Simulation summary

According to rev-vdW-DF2, the band of the bend of OH bonded to Hf (one mode per cell) at the reacting site before the step O-H* + O-Hf(OH)3* → (O)2Hf(OH)2* + H2O (earlier: HfCl4 binds at O-H and loses Cl as HCl, then H2O replaces the grafted group's Cl with OH, releasing HCl (three times)) on hydroxylated α-Al2O3(0001), with 15.3 bridging OH per nm² (1.4 nm² cell) (remark: such values missed their lab check in r2SCAN+rVV10; less sure, as it couples to atoms that were held) has a harmonic wavenumber of 467 cm-1.

At the rev-vdW-DF2 level, the band of the C-H stretch of CH2 bonded to C and N (mixed with the antisymmetric C-H stretch of CH2 bonded to two C; the highest in wavenumber of 3 such; one mode per cell) at the reacting site after the step O-H* + SiMe3(NC4H8) → O-SiMe2(NC4H8)* + CH4 on (101)-oriented alpha-cristobalite SiO₂ with 4.9 Q3 Si-OH surface sites per nm² (simulation cell of 1.6 nm²) (remark: such values missed their lab check in r2SCAN+rVV10; the product may have lower forms) shows a harmonic wavenumber of 3034 cm-1.

At the r²SCAN+rVV10 level, a gain peak (mostly the umbrella of CH3 bonded to C) in the infrared difference spectrum (after less before, reacting groups only, field normal to the surface, 20 cm-1 line width) of the step AlMe2(OiPr) → AlMe(OiPr)* + Me* on pristine Mo(110) slab (simulation cell of 1.1 nm²) (remark: such values missed their lab check in r2SCAN+rVV10; the product may have lower forms) shows a harmonic wavenumber of 1393 cm-1.

At the r2SCAN level, the Liᵢ–Si_Ge complex in diamond-cubic Ge (at the measured lattice, charge +1, C2v symmetry, local vibrational mode: the 4th highest of 6, shared by the defect's Si and Li) shows a harmonic wavenumber of 380 cm-1, a harmonic wavenumber (⁶Li in place of ⁷Li at the defect's Li) of 401 cm-1 and a harmonic wavenumber (³⁰Si in place of ²⁸Si at the defect's Si) of 378 cm-1.

At the r2SCAN level, the Hᵢ–S_As complex in CuAu-type InGaAs₂ (In and Ga in alternate (001) planes (the real alloy is mostly random), charge 0, Cs symmetry, local vibrational mode: the 3rd highest of 5, a bend or wag of H across its bond to Ga) shows a harmonic wavenumber of 698 cm-1, a harmonic wavenumber (64-site cell, one k-point) of 703 cm-1 and a harmonic wavenumber (D in place of the defect's H) of 496 cm-1.

According to PBEsol, the band of the umbrella of CH3 bonded to N (mixed with the antisymmetric deformation of CH3 bonded to Si; 2 modes per cell) at the reacting site after the step SiMe3(NMe2) → SiMe3* + NMe2* on bare Cu(110) (1.1 nm² cell) (remark: such values missed their lab check in r2SCAN+rVV10; the product may have lower forms) has a harmonic wavenumber (intensity-weighted mean) of 1357 cm-1.

At the PBEsol level, the band of the O-H stretch of weakly hydrogen-bonded OH bonded to Hf and two La (one mode per cell) at the reacting site after the step O-H* + HfCl4 → O-HfCl3* + HCl on hydroxylated hexagonal La₂O₃(0001) with 10.0 × 10¹⁴ OH per cm² (simulation cell of 1.2 nm²) (remark: such values missed their lab check in r2SCAN+rVV10; one of several forms of this termination; the product may have lower forms) shows a harmonic wavenumber of 3540 cm-1.

At the r2SCAN level, the S_P–P_In complex in zinc-blende InP (F4̄3m) (charge +1, C3v symmetry, local vibrational mode: the 4th highest of 6 found about its light atoms, mostly of atoms other than the defect's P and S, in a phonon gap) (remark: its lab check passed, but had no case like this; further local modes may be missing) shows a harmonic wavenumber of 267 cm-1.

At the r²SCAN+rVV10 level, the band of the rock of CH3 bonded to N (the 3rd highest in wavenumber of 3 such; 2 modes per cell) at the reacting site after the step SiMe3(NMe2) → SiMe3* + NMe2* on bare (010) facet of β-phase Ga₂O₃ (simulation cell of 1.4 nm²) (remark: such values missed their lab check in r2SCAN+rVV10; the product may have lower forms) shows a harmonic wavenumber (intensity-weighted mean) of 1133 cm-1 and a harmonic wavenumber with D in place of H of 843 cm-1.

According to PBEsol, the band of the rock of CH2 bonded to C and Zn (mixed with the rock of CH3 bonded to C; one mode per cell) at the reacting site after the step ZnEt2 → ZnEt* + Et* on pristine Ir(111) slab (simulation cell of 1.0 nm²) (remark: such values missed their lab check in r2SCAN+rVV10; the product may have lower forms) has a harmonic wavenumber of 596 cm-1.

At the PBEsol level, the band of the twist of SiH2 bonded to Cl and Ge (one mode per cell) at the reacting site after the step SiH3Cl(g) → SiH2Cl* + H* (at neighbouring atoms of two dimers in one row (bare Si and bare Ge)) on (2×1) reconstruction of clean Si(001) (simulation cell of 2.4 nm²) (remark: the product may have lower forms) shows a harmonic wavenumber of 641 cm-1.

At the r2SCAN level, the Si_Zr–La_Zr complex in m-ZrO₂ (charge -1, C1 symmetry, local vibrational mode: the highest of 3, mainly a stretch of O-Si) (remark: its lab check passed, but had no case like this) shows a harmonic wavenumber of 955 cm-1, a harmonic wavenumber (³⁰Si in place of ²⁸Si at the defect's Si) of 950 cm-1 and a harmonic wavenumber (¹⁸O in place of ¹⁶O at an O 1.62 Å from the defect's Si) of 918 cm-1.

According to HSE06 at r²SCAN's lattice, the In_Ga–B_Ga complex in wurtzite GaN (P6₃mc) (charge +1, C1 symmetry, local vibrational mode: the 3rd highest of 9, mostly of atoms other than the defect's B) has a harmonic wavenumber of 824 cm-1.

At the r2SCAN level, Hf on Al's site next to N on O's site in rhombohedral LaAlO3 (R-3c) (charge +2, C1 symmetry, further mode above the host's phonon bands: the highest of 3, largest on an O with 1 Al, 1 Hf and 2 La as neighbours) shows a harmonic wavenumber of 850 cm-1.

According to r2SCAN, the Si_Y–N_O complex in C-type Y₂O₃ (charge +4, C1 symmetry, local vibrational mode: the 3rd highest of 6) (remark: its lab check passed, but had no case like this) has a harmonic wavenumber of 874 cm-1 and a harmonic wavenumber (³⁰Si in place of ²⁸Si at the defect's Si) of 863 cm-1.

According to r2SCAN, vanadium (V, which isn't a vacancy) on Si's site next to interstitial H in 4H-SiC (P63mc) (4H polytype, charge -1, nearly C3v symmetry, local vibrational mode: the 3rd highest of 3) has a harmonic wavenumber of 1216 cm-1.

According to r²SCAN+rVV10, the band of the symmetric N-H stretch of weakly hydrogen-bonded NH2 bonded to Si (one mode per cell) at the reacting site after the step N-H* + HfCl4 → N-HfCl3* + HCl on (101̄0)-oriented β-Si₃N₄ with 4.5 NH₂ and 4.5 NH surface species per nm² (simulation cell of 1.3 nm²) (remark: such values missed their lab check in r2SCAN+rVV10; the product may have lower forms) has a harmonic wavenumber of 3430 cm-1 and a harmonic wavenumber with D in place of H of 2481 cm-1.

According to rev-vdW-DF2, the band of the antisymmetric deformation of CH3 bonded to N (the lower in wavenumber of 2 such; 2 modes per cell) at the reacting site before the step SiMe3* → SiMe2* + Me* (earlier: SiMe3(NMe2) dissociates at its bond to NMe2) on pristine Ru(0001) slab (simulation cell of 1.0 nm²) (remark: such values missed their lab check in r2SCAN+rVV10) has a harmonic wavenumber (intensity-weighted mean) of 1328 cm-1.

At the r²SCAN+rVV10 level, the band of the C-H stretch of CH3 bonded to two Rh (the higher in wavenumber of 2 such; one mode per cell) at the reacting site after the step OMe* → O* + CH3* (earlier: OMe is adsorbed alone) on pristine Rh(111) slab (simulation cell of 1.0 nm²) (remark: such values missed their lab check in r2SCAN+rVV10; the product may have lower forms) shows a harmonic wavenumber of 3002 cm-1, an anharmonic wavenumber (Morse estimate) of 2867 cm-1 and a harmonic wavenumber with D in place of H of 2175 cm-1.

At the r²SCAN+rVV10 level, the band of the umbrella of CH3 bonded to Al (the lower in wavenumber of 2 such; one mode per cell) at the reacting site before the step AlMe2* → AlMe* + Me* (earlier: AlMe3 monomer dissociates at its bond to Me) on bare amorphous InGaZnO4 (1.2 nm² cell) (remark: such values missed their lab check in r2SCAN+rVV10; one small patch, and a learned potential made the glass) shows a harmonic wavenumber of 1151 cm-1 and a harmonic wavenumber with D in place of H of 896 cm-1.